Calculated properties

| compound | case | functional | remark | potential energy (relative to the slab at rest and the projectile far away) [eV] |
|---|---|---|---|---|
| Br-passivated 2×1 Si(100) surface with each dimer atom capped by a single Br | one impact of a neutral 25 eV F atom, incident along the normal, on a line that passes 0.93 Å from Br 2.1 Å above the top and 0.70 Å from Si at the top, slab at 0 K, at the moment of the greatest force on the projectile | r2SCAN | not checked against measurements; one trajectory, not a mean | 13.04 |
| bare (0001) surface of β-Si3N4 in a reconstructed form | one impact of a neutral 25 eV Ar atom, incident along the normal, on a line that passes 1.78 Å from N 0.8 Å below the top and 0.46 Å from Si 1.9 Å below the top, slab at 0 K, at the moment of the greatest force on the projectile | RPBE on r²SCAN geometries | not checked against measurements; one trajectory, not a mean | 15.00 |
| bare TiN(100) | one impact of a neutral 50 eV Ar atom, incident at 75° from the normal, on a line that passes 1.63 Å from N at the top and 1.45 Å from Ti 0.2 Å below the top, slab at 0 K, at the moment of the greatest force on the projectile | RPBE on r²SCAN geometries | not checked against measurements; one trajectory, not a mean | 3.94 |